Simulation summary

cubic CuIn (space group Pm-3m) by SCAN → enthalpy of formation 0.15 eV per atom
orthorhombic CoGe (space group Pnma) by LAK (remark: doubtful) → average DOS within approximately ±0.4 eV of the Fermi level 0.593 states/eV per atom
orthorhombic Sc3Al2InN6 (space group Pmm2) by PBEsol → conduction-band effective mass 0.41 m_0
hexagonal Ti2Co12P7 (space group P-6) by PBEsol → calculated band gap 0.00 eV
B1 LiCl, external pressure of 12 GPa by r2SCAN → lattice parameter a 4.750 Å, density ρ 2.627 g/cm^3, mean nearest-neighbour distance 2.375 Å, minimum first-shell distance around Li 2.375 Å, maximum first-shell Li–neighbour separation r_max 2.375 Å, (V − V0)/V0 -18.80 %; vs observed: LiCl (rock salt, Fm-3m) at ambient pressure: density 2.068 g/cm³ (295 K, X-ray density); LiCl (rock-salt (B1), Fm-3m) at ambient pressure: a = 5.13 Å (298 K)
hexagonal Mn5Sn3 (space group P6_3/mcm) by MS2 → average DOS within approximately ±0.4 eV of the Fermi level 0.549 states/eV per atom, DOS spin polarization near EF -44.53 %, largest local spin magnetic moment μ_spin 3.577 μ_B
monoclinic TiSiO4 (space group P2) by SevenNet-l3i5 (machine-learned potential) → VRH shear modulus G 18.45 GPa, polycrystalline Young's modulus (Hill) 50.25 GPa, polycrystalline Poisson's ratio ν (Hill average) 0.362, polycrystalline longitudinal sound velocity 6.111 km s⁻¹, transverse wave speed cT in a polycrystalline solid 2.841 km s⁻¹, Debye temperature from elastic constants 370.8 K
CaSbO3 (space group Pm-3m), on the lattice of SrSbO3 by PBE → mean nearest-neighbour distance 2.288 Å, mean distance between the calcium site and the 12 closest atoms 2.988 Å
Cu2InGaO4 (space group P-3m1), +2.4% uniaxial strain along [1-100] by PBE+U → conduction-band effective mass 0.41 m_0
MgZnO2 (space group P-4m2), +1.8% shear strain between [100] and [001] by LDA (remark: without LO-TO splitting) → highest phonon wavenumber at q = 0 (without LO–TO splitting) 561 cm^-1
Sn4C3Ge (space group P3m1), -1.2% biaxial strain in the (11-20) plane by rev-vdW-DF2 → mean atomic volume 18.7 A^3/atom
cubic CoNi3Al4 (space group Im-3m), (001) plane strained biaxially by -0.5% by PBEsol → density ρ 6.134 g/cm^3, mean nearest-neighbour distance 2.470 Å, minimum first-shell distance around Ni 2.470 Å, maximum first-shell Ni–neighbour separation r_max 2.470 Å, ε⊥ (normal to the (001) plane) 0.745 %